tetragonal Br2 Li1 Na1 (P4/mmm, No. 123) by PET-OMAD-S (machine-learned potential) -> mixing energy relative to NaBr and LiBr in the Fm3̄m structure 31.65 meV/atom